Computed values

DFT-HSE06 run on Hf3Ir5B2 in P4/mbm, Fe substituting for Ir (Fe_Ir) (4-fold site), 1 in every 20 substituted (remark: doubtful) finished: substitution energy E_sub = 1.64 eV